Calculated properties

Calculations on KAg3Cl2F4 in Cmmm, orthorhombic with DFT (PBEsol) (remark: doubtful: the cell and its end members may not have kept one structure) yield an enthalpy of mixing ΔH_mix from the Cmmm end members KAg3Cl6 and KAg3F6 of 70.25 meV atom⁻¹.